Simulation summary

r2SCAN+rVV10 gives a surface Co atom (bonded to 9 Co, and to Si of the adsorbate; 0.1 Å below the adsorbate-free surface's top heavy atom; one of 3 alike) beside reacted SiBr4 (split into BrSi (on Co) and 3 × Br (on Co)) on bare (0001)-oriented cobalt surface (coverage 1.19 per nm²) (remark: other products may be lower) a smallest bonded Co–Co distance of 2.35 angstrom, an upper end of the Co–Co bond-length range of 2.63 angstrom and a Co–Si(ads) bond length of 2.17 angstrom.